Computed values

With LAK on r2SCAN geometries, we obtain for a Ga atom (with a share of the trapped electrons; neighbours O at 1.93, 1.94, 2.02 and 2.04 Å; nearest metal In at 2.80 Å; 3.29 Å from the defect) at interstitial H (charge -1; as a hydroxyl; nearest metals Ga at 2.5 Å, In at 2.7 Å, In at 2.8 Å, In at 3.0 Å and In at 3.1 Å) in amorphous indium-gallium oxide (2:1 In:Ga) (remark: such values missed their lab check; a learned potential made the glass; it may ionize in a larger cell; metals trap two of the electrons, and in HSE06 such forms are almost never as stable as charge +1; includes a lasting rearrangement of the glass; the sign means little, as η is near 1) a ⁷¹Ga NMR quadrupolar coupling parameter C_Q of -9.3 MHz and an EFG tensor asymmetry of 0.97.